Simulation summary

Formula, Space group, Theory, States at the Fermi level [per eV per atom]
Tl2MgCr3F12, #166, r²SCAN+U, 0.24
La5Sc4Ge4, I4/m, r2SCAN meta-GGA, 0.75